Computed values

[HSE06+D3] iron oxide (FeO4) (C2/c), at 1.5 GPa: unit cell dimension a = 8.838 angstrom, calculated density = 2.995 g/cm³
[HSE06 hybrid DFT] Ti4ZnSiC2 (P-6m2) (remark: doubtful: it includes the strain energy of another functional's geometry): E_f = -0.80 eV per atom
[vdW-DF2] Fe6CoPd2Ni3 intermetallic (P4mm): DOS near EF (about ±0.4 eV) = 0.997 states/eV per atom, spin polarization near EF = -36.31 %, max. atomic spin moment ms = 2.692 μB
[r2SCAN meta-GGA] Li7Al intermetallic (P-1): E_f = -0.05 eV per atom